Computed values

formula; symmetry; theory; remark; bulk modulus K [GPa]
InAl2As3; No. 9; DFT-PBEsol; -; 67
Ba4CaZn; No. 123; PET-OMat-S (machine-learned potential); -; 11
Cs2HgClBr3; No. 71; DFT-PBEsol; -; 16
K2NaBi; No. 194; PET-OMAD-S (machine-learned potential); -; 13
Co3CuAl4; No. 10; MACE-MPA-0 (machine-learned potential); -; 158
LiCdInSe3; No. 1; MACE-MPA-0 (machine-learned potential); -; 32
ordered Hf2.5Zr0.5Fe; No. 8; SevenNet-0 (machine-learned potential); -; 97
Ti2V10CrMo3; Pmmm; PET-OMat-S (machine-learned potential); -; 174
RbK2Tl3I6; No. 12; PET-OMAD-S (machine-learned potential); -; 14
Rb2GeClI3; No. 71; DFT (r2SCAN); -; 16
TiTaNi2Al2Si2; No. 25; DFT (r2SCAN); -; 153
Be3HgTe3S; R3m; DFT-PBEsol; -; 60
MgCdCu3Si; No. 186; MACE-MPA-0 (machine-learned potential); -; 96
Sc3GaO; No. 47; SevenNet-l3i5 (machine-learned potential); -; 86
FeRh5Pt4; No. 123; PET-OMat-S (machine-learned potential); not the ground state; 194
Ti2HgCl4; No. 12; BEEF-vdW; doubtful: it relaxed to a cell whose proportions differ from the given one's by over 8%; 14